Calculated properties

tetragonal Ag1 Au1 Cu2 [#123]
functional: HSE12s
density of states within about 0.2 eV of the Fermi level: 0.221 states/eV per atom
mean Fermi velocity: 10.34 10⁵ m/s
shear modulus (Hill average): 29.67 GPa
Young's modulus (Hill average): 81.76 GPa
elastic constant C11: 150.2 GPa
elastic constant C12: 80.27 GPa

Ba6MgPbO2 [Fm-3m]
functional: AM05
density of states within about 0.2 eV of the Fermi level: 0.980 states/eV per atom